First-principles data

HSE06 on r2SCAN+rVV10 geometries predicts that Ti-doped polar orthorhombic Hf0.5Zr0.5O2 (Pca2₁) with Ti on 6.25% of cation sites ((111) film, biaxial strain ε = +1%, one quasi-random cation arrangement in a Hf15Zr15Ti2O64 cell) (remark: not checked against measurements) has a theoretical band-gap energy (counting any defect levels) of 4.67 eV.